First-principles data

| Formula | Space group | Functional | Polycrystalline transverse sound velocity [km s⁻¹] | Elastic Debye temperature θD [K] |
|---|---|---|---|---|
| Cs3RbAu2AsP | Pm, monoclinic | DFT (PBEsol) | 1.047 | 108.5 |